At the HSEsol level, Au4CuIn4 [I-42m] shows a mean atomic volume of 19.8 A^3/atom.